First-principles data

- amorphous InGaZnO4 of low density (5.53 g/cm³), O atom (bonded to 1 In, 1 Ga and 1 Zn at 1.82 to 2.10 Å), defect-free, quenched sample 6: HSE06 on r2SCAN geometries (remark: such values missed their lab check; a learned potential made the glass) quadrupole coupling C_Q of ¹⁷O 5.48 MHz